At the r2SCAN ΔSCF on r2SCAN+rVV10 geometries level, a C atom (in C11H24N3Zr, which has no bond to the surface; bonded to 3 H and N; C-N 1.44 Å) of reacted ZrCp(NMe2)3 (turned into C11H24N3Zr (with H from the slab, with no bond to the surface)) on H_fcc/Ru(0001) at θ_H = 1 (coverage 0.99 per nm²) (remark: its lab check passed, but had no case like this; other products may be lower; the hole is probably overscreened in this small cell; a charge-transfer final state, so the main line may lie higher) shows an E$_B$(C 1s) (E$_F$ = 0, calibrated to one experimental line) of 286.42 eV.
At the HSE06 ΔSCF on r2SCAN+rVV10 geometries level, a C atom (bonded to H and 2 C) of intact adsorbed acetylacetone (enol) on pristine (0001) facet of α-phase Al$_2$O$_3$ (coverage 0.73 per nm²) (remark: at best metastable, as a reacted form is lower; less sure, as electrons probably drifted into a level that the hole pulls down) shows a C 1s binding energy (referenced to the vacuum level of the adsorbate-free surface, calibrated to one measured line) of 290.73 eV.
At the PBEsol ΔSCF on r2SCAN+rVV10 geometries level, a C atom (bonded to 2 C and N) of intact adsorbed aniline on amorphous HfO2 with 6.7 F per nm² (coverage 0.84 per nm²) (remark: its lab check passed, but had no case like this; one small patch, and a learned potential made the glass; the surface is metastable, as it has a lower form) shows a C 1s binding energy (referenced to the vacuum level of the adsorbate-free surface, calibrated to one measured line) of 292.06 eV.
At the HSE06 ΔSCF on r2SCAN+rVV10 geometries level, a C atom (in C4H8O; bonded to 2 H and 2 C; one of 2 alike) of reacted butanal (turned into C4H9O2 (with OH from the slab, on Si)) on α-cristobalite SiO2(101) with 4.9 single silanols per nm² (coverage 0.61 per nm²) (remark: its lab check passed, but had no case like this; other products may be lower) shows a C 1s binding energy (referenced to the vacuum level of the adsorbate-free surface, calibrated to one measured line) of 290.16 eV.